DFT results

DFT (PBEsol) gives a neutral Mo vacancy in TiMoRh3Co3 in P4mm (32-atom cell, from the pure elements) a formation enthalpy of 3.6 eV.
rSCAN predicts that a two-dimensional structure of rhombohedral Bi₂Se₃ (thickness of 2 layers) has an E_vac − E_CBM of 5.1 eV.
DFT (PBE) gives a neutral Se vacancy in PtSeTe in P3m1 (27-atom cell, from the pure elements) a formation enthalpy of 1.4 eV.
mBJ gives C substituting for N (site 2 of 6) in GaAl5N6 in Cm (1 in 18) a total magnetization of the cell of 1 μ_B and a highest spin magnetic moment among all atomic sites of 0.345 μ_B.
PET-OMat-S (machine-learned potential) predicts that Mo3 Ta1 W4 in Pm, monoclinic has a ΔE_f of 0.1 eV atom⁻¹.
DFT (PBEsol) predicts that a (112̄0) slab of Al2 N1 P1 in P3m1, trigonal (3.5 Å thick film) has an average nearest-neighbour interatomic distance of 1.911 angstrom, a film thickness (nucleus to nucleus) of 2.772 angstrom and a smallest interatomic separation of 1.779 angstrom.
DFT (r2SCAN) gives a two-dimensional structure of B1 N1 in Fmm2, orthorhombic (thickness of 4 layers) a reciprocal of the direction-averaged inverse hole effective mass of 0.736 mₑ.
optB88-vdW predicts that Ag3 Cd1 Mg2 in P3̄m1, trigonal (remark: doubtful: it includes the strain energy of another functional's geometry) has a ΔE_f of -0.2 eV atom⁻¹.
HSE06@PBE predicts that a (001) slab of monoclinic Ag₂CO₃ (14.8 Å thick film) has a valence band maximum below the vacuum level of 7.4 eV.
DFT (r2SCAN) predicts that a neutral Na vacancy in NaSi2 in P4132 (24-atom cell, Na-rich) has a formation enthalpy of 2.0 eV.
DFT (r2SCAN) predicts that a neutral vacant F site (Vac_F) in ordered Rb₁.₅K₀.₅HF in I4/mmm, tetragonal (32 atoms per supercell) has a total magnetization of the cell of 1 μ_B and a highest spin magnetic moment among all atomic sites of 0.017 μ_B.
DFT (PBEsol) predicts that Sn substituting for Sb in Al2AsSb in P-4m2 (12.5% Sn) has a length of lattice vector a of 4.182 angstrom, a lattice constant c of 5.954 angstrom, an average nearest-neighbor distance at the 4-coordinate dopant site of 2.614 angstrom and a volumetric strain based on volume per atom of 0.085 %.
DFT (PBEsol) gives a (100) slab of ordered In₀.₅Ga₀.₅P in Pmn2₁, orthorhombic (4.0 Å thick film) a valence band maximum below the vacuum level of 5.7 eV.
DFT (LDA) predicts that a (010) slab of monoclinic Ga₂S₃ in Cc, monoclinic (6.3 Å thick film) has an E_surf of 0.6 J/m^2.
DFT (r2SCAN) gives a (100) film of HfO2 (about 10 Å thick) an E_vac − E_CBM of 2.8 eV.
RPBE predicts that a (001) slab of Ge1 Si1 Ti1 in C2/c, monoclinic (10.7 Å thick film) has an E_vac − E_F of 3.7 eV.